{"compound": "hexagonal lanthanum oxide", "space_group": "No. 164", "system": "defect pair of H in an interstitial position and substitutional N on the O site (H_i–N_O), charge -1, spin 1/2, on the O site with 6 La at a mean 2.73 Å, about C3v symmetry, nucleus: La with 7 O at 2.30 to 2.78 Å, 4.6 Å from the atom with the most spin, mean of 3 alike", "method": "DD-PBE0 on HSE06 geometries", "remark": "hardly checked against measurements for such a metal; this charge is never the stable one; the orbital term is left out, and may be large; the isotropic part lacks core polarization", "¹³⁹La isotropic hyperfine coupling constant [MHz]": 16.8, "lanthanum-139 axial hyperfine parameter b (with A∥ = a + 2b) [MHz]": -0.30}
{"compound": "alpha-alumina", "system": "defect pair of substitutional La on the Al site and substitutional Hf on the Al site (LaAl–HfAl), charge 0, spin 1/2, about C3 symmetry, nucleus: La with 9 O at 2.16 to 2.98 Å, part of the defect, 3.0 Å from the atom with the most spin", "method": "r2SCAN on HSE06 geometries", "remark": "hardly checked against measurements for such a metal; the isotropic part lacks core polarization", "¹³⁹La isotropic hyperfine coupling constant [MHz]": 44.4, "lanthanum-139 axial hyperfine parameter b (with A∥ = a + 2b) [MHz]": 5.87}